Formula	Space group	Method	Remark	Result
BaZnIn2Ge	No. 44	r2SCAN meta-GGA	-	Ba-5d N(EF) per eV per Ba atom 0.20; Zn-3d N(EF) per eV per Zn atom 0.006; In-5s N(EF) per eV per In atom 0.047; In-5p N(EF) per eV per In atom 0.23; Ge-4s N(EF) per eV per Ge atom 0.042; Ge-4p N(EF) per eV per Ge atom 0.21
CeAu4Si2	Cmmm	r2SCAN meta-GGA	-	5d orbital population per Ce atom (occupied states) 2.3; Ce 5d-band center vs. EF (occupied states) -3.17 eV; 4f orbital population per Ce atom (occupied states) 1.2; Ce 4f-band center vs. EF (occupied states) -0.44 eV; 5d orbital population per Au atom (occupied states) 9.6; Au 5d-band center vs. EF (occupied states) -5.11 eV
TiV3O8	P1	r²SCAN+U shifted to the HSE06 gap	-	calculated energy difference ΔE (absorption onset minus band gap) 0.47 eV; direct optical absorption onset E_onset at 10 μm⁻¹ 2.40 eV; α_direct at λ = 589 nm 0.00 per μm; ideal solar cell efficiency for a 0.5 μm thick absorber with direct absorption only 11.7 %
Ba2Ag3Al	No. 69	r2SCAN meta-GGA	-	principal component of the electric field gradient at the aluminum site 1.10 ×10²¹ V/m²; Al quadrupolar asymmetry parameter ηQ 0.22; size of the Al NMR quadrupolar coupling CQ 3.91 MHz; highest Al NQR frequency 1.16 MHz
K2SiSe3	No. 12	r²SCAN+rVV10	-	mean K Bader volume 22.5 Å3; mean Si Bader volume 8.5 Å3; mean Se Bader volume 42.4 Å3
C8H12N2O6	No. 14	r²SCAN+rVV10 shifted to the HSE06 gap	-	refractive index in the long-wavelength limit 1.58; ε∞ 2.49; refractive index at 589 nm 1.59; Δn (long-wavelength limit) 0.056; optical anisotropy Δn (589 nm) 0.056; Vd 51
Cs2SrU2S7	No. 139	r²SCAN+rVV10	-	average electron effective mass 7.20 m0
ScTiSi	No. 189	r2SCAN meta-GGA	-	g(EF) 0.74 per eV per atom
Eu(SeO3)Br	No. 62	HSE06 hybrid DFT	-	calculated Eg (direct) 2.26 eV
Hf3Co8Ni	No. 160	r2SCAN meta-GGA	metallic, and in good metals electrons carry most of the heat	Pugh's ratio B/G 2.86; longitudinal wave velocity 4.86 km s⁻¹; transverse acoustic velocity 2.37 km s⁻¹; mean acoustic wave velocity 2.67 km s⁻¹; Debye temperature θD 337 K; theoretical minimum κL 0.96 W m⁻¹ K⁻¹
Y4NiIn	No. 216	r2SCAN meta-GGA	-	dip position in the reflection spectrum 660 nm; minimum reflectance of the dip 50 %
VAlGe	No. 43	r2SCAN meta-GGA	-	3d orbital population per V atom (occupied states) 4.1; V 3d-band center vs. EF (occupied states) -1.49 eV; 3p orbital population per Al atom (occupied states) 2.1; Al 3p-band center vs. EF (occupied states) -4.13 eV; 4s orbital population per Ge atom (occupied states) 1.3; Ge 4s-band center vs. EF (occupied states) -8.66 eV
Y6C2I7	No. 12	r²SCAN+rVV10	-	ΔEf -1.30 eV atom⁻¹
YNi2Zn	No. 51	r2SCAN meta-GGA	-	shear modulus G 49.3 GPa; Young's modulus (Y) 127 GPa; Poisson's ratio σ 0.29; ρ_calc 7.09 g/cc; modulus of hydrostatic compression 98.8 GPa; elastic anisotropy (universal index) 1.1
K2Sn(NH2)6	R-3	r2SCAN meta-GGA	-	2p orbital population per N atom (occupied states) 4.4; nitrogen 2p band centre (filled states only, valence band top at zero) -3.04 eV; 1s orbital population per H atom (occupied states) 0.4; hydrogen 1s band centre (filled states only, valence band top at zero) -5.73 eV
Li3IrH4	Cmcm	r2SCAN meta-GGA	-	E_coh with spin-orbit coupling 3.03 eV atom⁻¹